Computed values

Crystal  Symmetry  Method  Bulk elastic modulus [GPa]
CuGa2Te4  #111  DFT (PBEsol)  39
Ir3Mg4Pd3Ta2  #123  DFT (PBEsol)  146
AgF6RbSi  #149  DFT-LDA  35
C22H12Se4  P-1  r2SCAN+D3(BJ)  13